Compound & Space group & Case & Functional & Theoretical band gap [eV] \\
\hline
monoclinic BiSbV2O8 & #3 & ε_biax = +4.5% in the (100) plane, all other strains zero & BEEF-vdW & 2.45 \\